[r2SCAN] SrBiO3 (P21/c), interstitial P (remark: may include the filling of a band, with the framework broken): interstitial phosphorus binding energy = 4.88 eV
[HSE06] Zr2BaO5 (No. 62): net magnetic moment μ = 0.00 μB/atom
[r2SCAN] Zr2HfN4 (No. 62): calculated band gap = 0.26 eV
[r2SCAN] YSbSe3 (No. 11): volume per atom = 29.5 Å3/atom
[r2SCAN+rVV10] Sc4N (No. 15): maximum local magnetic moment = 0.18 μ_B, μ_0M_s = 0.00 T, magnitude of the spin polarization at the Fermi level = 0.00 %, energy gain of the FM state over the most stable alternative spin configuration = -5 meV per magnetic atom
[LDA] BiSc4S2 (No. 62): incompressibility = 96 GPa
[r2SCAN] Ti3SiO (No. 63): formation energy per atom = -1.60 eV atom⁻¹
[DD-r2SCANH with spin-orbit coupling] Ti3Ba4O10 (No. 42): energy by which the lowest direct gap exceeds the band gap with the DD-r2SCANH functional = 0.19 eV
[r2SCAN] spinel Ni3O4, neutral V_O, O-rich: defect formation enthalpy ΔHf = 2.65 eV
[r2SCAN] Sn3La2 (No. 2): modulus of elasticity in shear = 31 GPa, Young's modulus of elasticity = 78 GPa
[r2SCAN+U] Sr2MnSn2O8 (C2/m): formation energy per atom = -2.40 eV atom⁻¹
[r2SCAN] HgGd (No. 221): incompressibility = 68 GPa